Computed values

## TlCO3 (R-3, No. 148)
DFT-r2SCAN results
shortest C–O bond length: 1.29 Å
shortest Tl–O bond length: 2.27 Å

## VCrZn4 (F-43m)
DFT-r2SCAN results
minimum Zn–Zn interatomic distance: 2.47 Å
shortest Cr–Zn bond length: 2.89 Å
shortest V–Zn bond length: 2.89 Å

## Er2Cu2O5 (Pna21, No. 33)
r²SCAN+U results
shortest Cu–O bond length: 1.93 Å
shortest Er–O bond length: 2.19 Å

## RbNaCa2Cl6 (R3, No. 146)
r²SCAN+rVV10 results
shortest Ca–Cl bond length: 2.69 Å
shortest Na–Cl bond length: 2.87 Å
shortest Rb–Cl bond length: 3.15 Å

## SrUO2(TeO3)2 (C2/m, No. 12)
r²SCAN+rVV10 results
shortest U–O bond length: 1.82 Å
shortest Te–O bond length: 1.84 Å
shortest Sr–O bond length: 2.46 Å

## Na2LiVO4 (Pmn21, No. 31)
DFT-r2SCAN results
shortest V–O bond length: 1.70 Å
shortest Li–O bond length: 1.92 Å
shortest Na–O bond length: 2.24 Å

## TlGaCr2O8 (P-3m1, No. 164)
DFT-r2SCAN results
shortest Cr–O bond length: 1.60 Å
shortest Ga–O bond length: 1.95 Å
shortest Tl–O bond length: 2.96 Å

## Dy2Ru3Ga9 (Cmcm, No. 63)
DFT-r2SCAN results
shortest Ru–Ga bond length: 2.53 Å
shortest Dy–Ga bond length: 3.01 Å

## Sr3CaN2Cl2 (Cm)
DFT-r2SCAN results
shortest Ca–N bond length: 2.46 Å
shortest Sr–N bond length: 2.57 Å
shortest Sr–Cl bond length: 3.04 Å

## RbHg5Br11 (C2/m, No. 12)
r²SCAN+rVV10 results
shortest Hg–Br bond length: 2.46 Å
shortest Rb–Br bond length: 3.40 Å

## Cs2RbHg3F12 (C2, No. 5)
DFT-r2SCAN results
shortest Hg–F bond length: 2.01 Å
shortest Cs–F bond length: 2.87 Å
shortest Rb–F bond length: 2.89 Å

## MnICl (P21/m, No. 11)
r²SCAN+U+rVV10 results
shortest Mn–Cl bond length: 2.55 Å
shortest Mn–I bond length: 2.87 Å